Calculated properties

Compound  Space group  Case  Theory  Result  expt.
Al$_{3}$BP$_{3}$As  Pmm2  (001)-plane biaxial strain: +1%  r2SCAN  lowest zone-centre optic mode frequency (negative when imaginary) 103.2 cm^-1; average lattice thermal conductivity at 300 K 30.54 W/mK; orientation-averaged phonon thermal conductivity at 300 K for isotopically pure material 30.64 W/mK  -
LaPt$_{5}$Al$_{2}$  I4/mmm  -  r2SCAN  lowest zone-centre optic mode frequency (negative when imaginary) 59.64 cm^-1  -
PbZrO$_{3}$  P2$_{1}$/m  at 16 GPa  r2SCAN  lowest zone-centre optic mode frequency (negative when imaginary) 64.67 cm^-1; relative permittivity ε$_{r}$ (electronic contribution, averaged over directions) 6.096; directionally averaged long-wavelength refractive index 2.469  PbZrO3 (Pbam) at ambient pressure: electronic permittivity = 4.8, refractive index = 2.18 (at 589 nm, middle principal value)
LuMoO$_{4}$Br  P$\bar{1}$  +1.6% [001] uniaxial strain  HSE06  lowest zone-centre optic mode frequency (negative when imaginary) 53.07 cm^-1  -
Ti2Ru4RhAl3  P4mm  -  PET-OMat-S (machine-learned potential)  lowest zone-centre optic mode frequency (negative when imaginary) 70.76 cm^-1  -
SrCaIr4Ge4  Cmmm  +1% biaxial strain in the (001) plane  PET-OMat-S (machine-learned potential)  lowest zone-centre optic mode frequency (negative when imaginary) 68.10 cm^-1  -
α-As$_{2}$Te$_{3}$  -  biaxially strained by +2% in the (001) plane, cell otherwise fixed  r²SCAN+D3(BJ)  lowest zone-centre optic mode frequency (negative when imaginary) 36.33 cm^-1  -
BSe  R$\bar{3}$m  (0001)-plane biaxial strain: -0.8%  PET-MAD-S 1.6+D3(BJ) (machine-learned potential)  lowest zone-centre optic mode frequency (negative when imaginary) 130.5 cm^-1; average lattice thermal conductivity at 300 K 70.38 W/mK; 300 K lattice thermal conductivity (LTC) transverse to the c axis 103.7 W/mK; κ$_{L}$,c(300 K) 3.829 W/mK; orientation-averaged phonon thermal conductivity at 300 K for isotopically pure material 147.8 W/mK  -